DFT results

OsGa3 [P42/mnm], Os vacancy by r²SCAN with HSE06 band edges => (2-/0) level relative to the valence band maximum 0.68 eV, (2-/0) level's depth below the conduction band minimum 0.46 eV
CdGa4P4S [R3m], cadmium vacancy by DD-RSH-CAM => (2-/-) level relative to the valence band maximum 0.97 eV, (2-/-) level's depth below the conduction band minimum 1.54 eV
Sc4PdAg3 (1 0 0) [P4/mmm], outermost layer PdAg3, subsurface 4 Sc by DFT-r2SCAN => work function φ 4.12 eV
rock-salt KH (1 1 0), outermost layer a half layer of KH, subsurface KH, from the bulk band edges by DFT-HSE06 => E_vac − E_VBM 4.59 eV
ZnInGaO4 [R3m], phosphorus substitutional on oxygen, 3a position with (x, y, z) = (0, 0, 0.1) by DD-RSH-CAM (remark: further charges may be stable) => (+/3+) level relative to the valence band maximum 3.14 eV, (+/3+) level's depth below the conduction band minimum 1.33 eV, (-/+) level relative to the valence band maximum 4.04 eV, (-/+) level's depth below the conduction band minimum 0.43 eV
Zn3Mn3O8 [C2/m], (11-1) surface, ending in half a plane of Zn over Mn2O4, from the bulk band edges by DFT-r2SCAN => E_vac − E_VBM 4.42 eV
La2Rh3Si5 [Ibam], neutral rhodium vacancy, Wyckoff position 8j (0.11, 0.64, 0), Rh-rich limit by DFT-r2SCAN => unrelaxed defect formation energy 3.13 eV, ΔM_tot 0.0 μ_B
BaYF5 (1 1 0) [C2/c], outermost layer F, subsurface Ba, from the bulk band edges by DFT-r2SCAN => conduction band minimum below the vacuum level -0.32 eV